Calculated properties

- MgAuN in F-43m: DFT (PBEsol) V/N 13.9 Å³ per atom
- AgTa₃ in P2/m: r2SCAN meta-GGA V/N 17.8 Å³ per atom
- NiPd₂RuSi₄ in Pm, +1.2% uniaxial strain parallel to [100]: DFT (PBEsol) V/N 13.5 Å³ per atom
- W2GeSi3 in Amm2: DFT (PBEsol) V/N 13.8 Å³ per atom